Computed values

Task: estimate the HSE result for Cr3HfTi2N6 [P3m1].
Answer: density of states within about 0.4 eV of the Fermi energy 0.190 states/eV per atom, spin polarization ratio near the Fermi energy -6.07 % and largest single-site spin moment (m_max) 2.616 μ_B

Q: What does HSE give for a neutral missing Ge atom (v_Ge) (4-fold site) in Ca2Cu4PtGe3 [P-4m2] (30-atom cell)?
A: The density of states within about 0.4 eV of the Fermi energy is 0.319 states/eV per atom.

Q: What does OFR2 give for a Cd atom occupying an Al lattice site (Cd_Al) in Rh6Al2B [Fm-3m] (1 in 8)?
A: The density of states within about 0.4 eV of the Fermi energy is 0.764 states/eV per atom.

Task: estimate the r²SCAN result for a Re atom occupying a Mn lattice site (Re_Mn) in MnAu5Al [P4/mmm] (1 in 4).
Answer: density of states within about 0.4 eV of the Fermi energy 0.335 states/eV per atom, spin polarization ratio near the Fermi energy 3.24 % and largest single-site spin moment (m_max) 4.528 μ_B

Task: estimate the r²SCAN+SOC result for Ba2ScPd4Sb3 [P-4m2].
Answer: density of states within about 0.4 eV of the Fermi energy 0.540 states/eV per atom

Task: estimate the r²SCAN result for Sc3FeGa3Sn2 [P-62m].
Answer: density of states within about 0.4 eV of the Fermi energy 0.342 states/eV per atom

Task: estimate the r²SCAN result for a Mn atom occupying a Ta lattice site (Mn_Ta) in HfTaNb6 [Amm2] (25% Mn).
Answer: density of states within about 0.4 eV of the Fermi energy 1.260 states/eV per atom

Task: estimate the GFN1-xTB (tight binding) result for ordered Ta0.5Nb0.5W3S6Se2 [Imm2].
Answer: density of states within about 0.4 eV of the Fermi energy 0.342 states/eV per atom

Task: estimate the HSE result for a C atom occupying a N lattice site (C_N) in ordered Sc1.5Al0.5N [P63/mmc] (1 in 16).
Answer: density of states within about 0.4 eV of the Fermi energy 0.260 states/eV per atom

Task: estimate the HSE result for an Au atom occupying a Ni lattice site (Au_Ni) in Co5NiS8 [F-43m] (1 in 4) (remark: doubtful: the cells may be in different spin or electronic states, so their differences needn't come from the stated change).
Answer: density of states within about 0.4 eV of the Fermi energy 0.339 states/eV per atom

Q: What does BEEF-vdW give for a neutral Hf-on-Ti antisite (site 2 of 2) in HfTi4MoN6 [C2/m] (36-atom cell)?
A: The density of states within about 0.4 eV of the Fermi energy is 0.399 states/eV per atom.

Q: What does HSE give for CaLaPt4 [F-43m]?
A: The density of states within about 0.4 eV of the Fermi energy is 0.508 states/eV per atom.

Q: What does LDA give for a Be atom occupying an Al lattice site (Be_Al) in gamma′-Pt3Al (1 in 8)?
A: The density of states within about 0.4 eV of the Fermi energy is 0.628 states/eV per atom.

Task: estimate the rev-vdW-DF2 result for CaPtSi [P213].
Answer: density of states within about 0.4 eV of the Fermi energy 0.290 states/eV per atom

Task: estimate the r²SCAN result for FePtPdNi5 [P4/mmm].
Answer: density of states within about 0.4 eV of the Fermi energy 0.888 states/eV per atom, spin polarization ratio near the Fermi energy -59.73 % and largest single-site spin moment (m_max) 3.195 μ_B

Q: What does LDA give for LaAuN [P4/nmm]?
A: The density of states within about 0.4 eV of the Fermi energy is 0.343 states/eV per atom.

Task: estimate the r²SCAN result for a neutral missing Ge atom (v_Ge) in HfFeGe [P4/nmm] (24-atom cell).
Answer: density of states within about 0.4 eV of the Fermi energy 0.580 states/eV per atom, spin polarization ratio near the Fermi energy -37.37 %, total spin moment per cell 17.32 μ_B and largest single-site spin moment (m_max) 2.517 μ_B

Q: What does TM give for LaY2Ag6Al6 [Fmmm]?
A: The density of states within about 0.4 eV of the Fermi energy is 0.522 states/eV per atom.

Task: estimate the r²SCAN+rVV10 result for NbAgGa2 [P4/mmm].
Answer: density of states within about 0.4 eV of the Fermi energy 0.276 states/eV per atom

Q: What does r²SCAN give for a Pd atom occupying a Ni lattice site (Pd_Ni) in TaNi4Cu [F-43m] (1 in 16)?
A: The density of states within about 0.4 eV of the Fermi energy is 0.676 states/eV per atom.

Task: estimate the GGA-PBEsol result for Mo substituting for Mn (site 3 of 3) in Mn7Fe9 [Pm-3m] (1 in 14).
Answer: density of states within about 0.4 eV of the Fermi energy 1.240 states/eV per atom, spin polarization ratio near the Fermi energy 53.06 %, total spin moment per cell 50.25 μ_B and largest single-site spin moment (m_max) 2.256 μ_B

Q: What does vdW-DF3-opt1 give for Nb14WFe [P4/mmm]?
A: The density of states within about 0.4 eV of the Fermi energy is 1.171 states/eV per atom.

Task: estimate the GGA-PBEsol result for a neutral Bi antisite on the Te site (Bi_Te) (site 1 of 3) in Sn4BiTe5 [R-3m] (30-atom cell) (remark: doubtful: it relaxed to a cell whose proportions differ from the given one's by over 8%).
Answer: density of states within about 0.4 eV of the Fermi energy 0.378 states/eV per atom

Task: estimate the GGA-PBEsol result for a neutral missing Al atom (v_Al) (site 2 of 4) in In3Al4P4Sb3 [R3m] (42-atom cell).
Answer: density of states within about 0.4 eV of the Fermi energy 0.198 states/eV per atom